DFT results

Ba2SiTe2Se2 (P21/m)
functional: HSE06
theoretical smallest direct band-gap energy Eg,dir: 2.33 eV
bandgap calculated with spin–orbit coupling (SOC): 2.16 eV
theoretical smallest direct gap including spin–orbit coupling (SOC): 2.18 eV

Rb2NdSmS4 (P2/m)
functional: r2SCAN+rVV10
formation energy from the elements: -2.14 eV per atom

V3 Zn1 (Cmmm, No. 65)
functional: r²SCAN
worst-axis resistivity scaling figure of merit ρ0 × λ: 17.1 ×10⁻¹⁶ Ω m²

C10H12FeN6O2PdS4 (P-1, No. 2)
functional: r2SCAN+rVV10
TN: 16 K
magnetic ordering temperature in the mean-field approximation: 40 K
asymptotic Curie temperature: -40 K
magnon band width: 5.2 meV

Br12 Na1 V5 (P1, No. 1)
functional: r2SCAN+U+rVV10 shifted to the HSE06 gap
principal refractive index at 589 nm approximately along b*: 1.86
refractive index at 589 nm for light polarized nearly perpendicular to the ab plane: 1.94
principal refractive index at 589 nm (3° from a): 1.95

Nb2 O9 Sr4 (Immm, No. 71)
functional: r²SCAN
⟨q_Bader⟩(Sr): 1.63 e
⟨q_Bader⟩(Nb): 2.81 e
⟨q_Bader⟩(O): -1.35 e

Rb2Pm2PaS6 (C2/m)
functional: r2SCAN+rVV10
remark: 4f levels left out
theoretical band gap: 0.58 eV

Bi1 In1 La2 (Cmcm, No. 63)
functional: r2SCAN+rVV10
remark: metallic, and in good metals electrons carry most of the heat
K/μ: 1.91
longitudinal sound velocity: 3.45 km/s
shear sound velocity: 1.92 km/s
average speed of sound: 2.14 km/s
Debye temperature (ΘD): 194 K
glass limit of κ_lat: 0.38 W/m-K

CoRu4Ga5 (P4/mmm)
functional: r²SCAN
first-neighbor distance r(Co–Ga): 2.53 Å
first-neighbor distance r(Ru–Ga): 2.57 Å

Al7 Mg2 (P-31m, No. 162)
functional: r²SCAN
volume-normalized absorption cross section of a small nanosphere in water (400–700 nm): 3.7 μm²/μm³
volume-normalized absorption cross section of a small nanosphere in water (700–1350 nm): 0.95 μm²/μm³

Na1 O7 P2 Yb1 (P2_1/c, No. 14)
functional: r²SCAN
EFG tensor eigenvalue Vzz for Na: -0.46 ×10²¹ V/m²
ηQ(Na): 0.63
unsigned quadrupole coupling constant (QCC) of Na: 1.17 MHz
highest pure quadrupole resonance frequency of sodium: 0.621 MHz

SrCa2Au2 (P4/mbm)
functional: r²SCAN
mean atomic volume: 28.6 Å3/atom